compound	case	method	¹¹B quadrupolar coupling constant C_Q [MHz]	asymmetry parameter of the electric-field-gradient (EFG) tensor	Voronoi atomic spin population ρ [electrons]	net p-electron spin within the atom's projector augmented-wave sphere [electrons]
hexagonal boron nitride	Si-for-B substitution, at the measured lattice, charge 0, spin 1/2, about C3v symmetry, nucleus: B with 3 N at 1.45 Å, 3.28 Å from the atom with the most spin, mean of 3 alike	HSE06 hybrid DFT	3.73	0.00	0.013	-0.001